Q: What does HSE06 hybrid DFT give for a Si vacancy near the interface of SiO2 on Si(001) under 1.5% biaxial compression (Si side of interface 1, 7.7 Å in, site bound to 4 Si) (remark: one site in one model; this method missed its lab check; includes rebonding)?
A: The vertical charge transition level above the Si VBM (charge 0 → -1) is 0.88 eV, the Franck-Condon shift in the final state of the 0 → -1 charge transition is 0.30 eV, the vertical charge transition level above the Si VBM (charge -1 → 0) is 0.32 eV, the Franck-Condon shift in the final state of the -1 → 0 charge transition is 0.26 eV and the ΔQ (0/-1) is 7.4 amu^½ Å.